Calculated properties

* TaMo2N3 [P-3m1]: r²SCAN cell volume per atom 10.2 Å^3/atom
* orthorhombic Ag5CuSn2 [Pmm2, #25], under biaxial strain of -3% in the (100) plane: GGA-PBE cell volume per atom 18.5 Å^3/atom